Calculated properties

tetragonal Cs2TcFCl5 in I4mm, no. 107 was studied in r2SCAN+SOC, where its density of states within about 0.2 eV of the Fermi level equals 1.422 states/eV per atom. Within r2SCAN, rhombohedral In4BAs4Sb in R3m, no. 160 is found to have a formation energy of -0.04 eV/atom.